Calculated properties

h-BN, Si$_{\mathrm{B}}$–Al$_{\mathrm{B}}$, at the measured lattice, charge +1, atom: Al with 4 N at 1.75 to 2.09 Å, part of the defect by r2SCAN ΔSCF (remark: such values missed their lab check, which had only other elements) → Al 2p binding energy minus that of aluminum substituting for boron in charge state 0 1.04 eV, initial-state contribution to the Al 2p core-level shift relative to substitutional Al on the B site in charge state 0 1.06 eV, final-state contribution to the Al 2p core-level shift relative to Al on the B site in charge state 0 -0.02 eV
amorphous Al2O3 on amorphous InGaZnO4, Al atom (bonded to 4 O at 1.69 to 1.82 Å; 2.8 Å from the defect's centre; 4.0 Å into the amorphous Al2O3 from the interface) at an O vacancy with added N (charge +4; spin moment 1 μB; 1.5 Å into the amorphous Al2O3 from the interface) in a stack by r2SCAN ΔSCF on HSE06 geometries (remark: atoms' shifts narrowly missed their lab check; one small model of the interface; the mean of any spin-split line; includes a wider rearrangement of the stack; an unsure alignment; atoms move off their sites; the frozen core made Al's shifts 12% off in test molecules) → Al 2p binding energy shift with respect to the same atom without the defect 1.02 eV
Al$_{2}$O$_{3}$-on-germanium system with (001) substrate orientation, Al atom (bonded to 5 O at 1.77 to 2.07 Å; 3.6 Å from the defect's centre; 4.4 Å into the amorphous Al2O3 from the interface) at an O vacancy (charge 0; 3.5 Å into the amorphous Al2O3 from the interface) in a stack by HSE06 ΔSCF (remark: atoms' shifts narrowly missed their lab check; one small model of the interface; the frozen core made Al's shifts 12% off in test molecules) → Al 2p CLS vs. mean BE inside defect-free a-Al$_{2}$O$_{3}$ -0.51 eV
amorphous HfO$_{2}$ capacitor with Ti$_{3}$AlC(001) electrodes, Al atom (bonded to 1 O at 1.82 Å and 8 Ti at 2.70 to 3.16 Å; bonded to the added O; in the electrode's outer plane) at interstitial O (1.8 Å into the amorphous HfO2 from the electrode's outer plane) in a stack by LAK ΔSCF on r2SCAN geometries (remark: atoms' shifts narrowly missed their lab check; one small model of the interface; the stack's own moments are left out; the frozen core made Al's shifts 12% off in test molecules) → shift in the aluminum 2p binding energy from its average in the interior of the electrode in the structure without the defect 0.50 eV
amorphous Al2O3 on amorphous SiO2, Al atom (bonded to 3 O at 1.74 to 1.89 Å and 1 Al at 2.67 Å; 1.4 Å from the defect's centre; at the interface) at an O vacancy (charge 0; 0.5 Å into the amorphous Al2O3 from the interface) in a stack by r2SCAN ΔSCF on HSE06 geometries (remark: atoms' shifts narrowly missed their lab check; one small model of the interface; the frozen core made Al's shifts 12% off in test molecules) → Al 2p CLS vs. mean BE inside defect-free a-Al$_{2}$O$_{3}$ -0.57 eV
Al2O3 on GaN(0001), Al atom (bonded to 1 H at 1.66 Å and 5 O at 1.80 to 2.01 Å; bonded to the added H; 3.6 Å into the amorphous Al2O3 from the interface at the N face (000-1) of GaN) at interstitial H (charge -1; 3.2 Å into the amorphous Al2O3 from the interface at the N face (000-1) of GaN) in a stack by PBEsol ΔSCF on HSE06 geometries (remark: atoms' shifts narrowly missed their lab check; one small model of the interface; the glass has partly ordered; includes a wider rearrangement of the stack; the frozen core made Al's shifts 12% off in test molecules) → Al 2p binding energy shift with respect to the same atom without the defect -0.88 eV, initial-state term of ΔE$_{B}$(Al 2p) relative to the same atom in the defect-free model -0.68 eV, core-hole screening contribution to the Al 2p shift with respect to the same atom in the absence of the defect -0.20 eV
tetragonal SrTiO$_{3}$ (space group I4/mcm, no. 140), Mg$_{\mathrm{Ti}}$–Al$_{\mathrm{Ti}}$, charge -1, atom: Al with 6 O at 1.80 to 1.95 Å, part of the defect by r2SCAN ΔSCF (remark: such values missed their lab check, which had only other elements) → Al 2p binding energy minus that of aluminum substituting for titanium in charge state -1 0.00 eV, initial-state contribution to the Al 2p core-level shift relative to substitutional Al on the Ti site in charge state -1 -0.06 eV, final-state contribution to the Al 2p core-level shift relative to Al on the Ti site in charge state -1 0.06 eV
hafnium zirconium oxide HfZrO$_{4}$ (space group Pc, no. 7), Ta$_{\mathrm{Hf}}$–Al$_{\mathrm{Hf}}$, polar orthorhombic phase, Hf and Zr in alternate (001) planes, charge 0, atom: Al with 6 O at 1.89 to 2.14 Å, part of the defect by PBEsol ΔSCF on r2SCAN geometries (remark: such values missed their lab check, which had only other elements) → Al 2p binding energy minus that of aluminum substituting for hafnium in charge state -1 0.04 eV
Al$_{2}$O$_{3}$/Al$_{0.25}$Ga$_{0.75}$N(0001) stack, Al atom (bonded to 3 O at 1.79 to 2.00 Å and 1 N at 1.89 Å; 2.2 Å from the defect's centre; 1.1 Å into the amorphous Al2O3 from the interface at the N face (000-1) of Al0.25Ga0.75N) at an O vacancy (charge +2; 1.7 Å into the amorphous Al2O3 from the interface at the N face (000-1) of Al0.25Ga0.75N) in a stack by r2SCAN ΔSCF on HSE06 geometries (remark: atoms' shifts narrowly missed their lab check; one small model of the interface; the glass has partly ordered; includes a wider rearrangement of the stack; the frozen core made Al's shifts 12% off in test molecules; includes this model's interface dipole) → Al 2p binding energy shift referenced to the average in the interior of defect-free Al$_{0.25}$Ga$_{0.75}$N 2.86 eV
a-Al$_{2}$O$_{3}$/a-In$_{3}$GaZn$_{2}$O$_{8}$ stack, Al atom (bonded to 3 O at 1.71 to 1.77 Å and 1 N at 1.91 Å; bonded to the added N; 0.4 Å into the amorphous Al2O3 from the interface) at an O vacancy with added N (charge +3; spin moment 2 μB; 1.1 Å into the amorphous In3GaZn2O8 from the interface) in a stack by HSE06 ΔSCF (remark: atoms' shifts narrowly missed their lab check; one small model of the interface; the mean of any spin-split line; includes a wider rearrangement of the stack; atoms move off their sites; the frozen core made Al's shifts 12% off in test molecules) → Al 2p CLS vs. mean BE inside defect-free a-Al$_{2}$O$_{3}$ 0.83 eV
zinc-blende AlAs (space group F-43m), C on As's site next to Te on As's site, charge 0, atom: Al with 1 C at 1.99 Å, 2 As at 2.50 Å and 1 Te at 2.77 Å, 2.0 Å from the defect by HSE06 ΔSCF on r2SCAN geometries (remark: such values missed their lab check, which had only other elements; one k-point can split like atoms by about 0.3 eV) → Al 2p binding energy shift with respect to the pristine bulk 0.29 eV
4H-SiC (space group P63mc), Al on Si's site next to F on C's site, 4H polytype, charge 0, on the C site with 4 Si at 1.89 Å and the Si site with 4 C at 1.89 to 1.90 Å, atom: Al with 1 F at 1.85 Å and 3 C at 1.93 to 1.95 Å, part of the defect by r2SCAN ΔSCF (remark: such values missed their lab check, which had only other elements) → Al 2p binding energy minus that of aluminum substituting for silicon in charge state -1 1.47 eV, initial-state contribution to the Al 2p core-level shift relative to substitutional Al on the Si site in charge state -1 1.36 eV, final-state contribution to the Al 2p core-level shift relative to Al on the Si site in charge state -1 0.11 eV
cubic C (space group Fd$\bar{3}$m, no. 227), Sn$_{\mathrm{C}}$–Al$_{\mathrm{C}}$, charge +1, atom: Al with 9 C at 1.80 to 2.11 Å and 1 Sn at 2.30 Å, part of the defect by r2SCAN ΔSCF (remark: such values missed their lab check, which had only other elements; one k-point can split like atoms by about 0.3 eV) → Al 2p binding energy minus that of aluminum substituting for carbon in charge state -1 5.41 eV, initial-state contribution to the Al 2p core-level shift relative to substitutional Al on the C site in charge state -1 5.43 eV, final-state contribution to the Al 2p core-level shift relative to Al on the C site in charge state -1 -0.02 eV
alpha-quartz SiO$_{2}$, Cu$_{\mathrm{i}}$–Al$_{\mathrm{Si}}$, charge 0, atom: Al with 4 O at 1.70 to 1.78 Å, part of the defect by r2SCAN ΔSCF (remark: such values missed their lab check, which had only other elements) → Al 2p binding energy minus that of aluminum substituting for silicon in charge state -1 1.44 eV, initial-state contribution to the Al 2p core-level shift relative to substitutional Al on the Si site in charge state -1 1.48 eV, final-state contribution to the Al 2p core-level shift relative to Al on the Si site in charge state -1 -0.04 eV
rhombohedral LaAlO$_{3}$, Ni$_{\mathrm{Al}}$ defect, charge +1, atom: Al with 6 O at 1.87 to 1.98 Å, 3.8 Å from the defect by r2SCAN ΔSCF (remark: such values missed their lab check, which had only other elements) → Al 2p binding energy shift with respect to the pristine bulk 0.17 eV, initial-state component of the aluminum 2p XPS chemical shift, referenced to the defect-free host 0.23 eV, final-state contribution to the Al 2p core-level shift relative to the perfect crystal -0.06 eV
wurtzite AlN (space group P6$_{3}$mc, no. 186), S$_{\mathrm{N}}$–B$_{\mathrm{Al}}$, charge -1, atom: Al with 3 N at 1.86 to 1.87 Å and 1 S at 2.17 Å, 2.2 Å from the defect by PBEsol ΔSCF on r2SCAN geometries (remark: such values missed their lab check, which had only other elements) → Al 2p binding energy shift with respect to the pristine bulk -0.45 eV